DFT results

| Formula | Symmetry | Method | Result |
|---|---|---|---|
| C5H11IN2OS | P-1, triclinic | r2SCAN+rVV10 | shortest H–I bond length 2.56 Å |
| CrMn2AlC | P4/mmm | r2SCAN | shortest Cr–C bond length 1.93 Å; shortest Mn–C bond length 1.97 Å; shortest Mn–Al bond length 2.76 Å |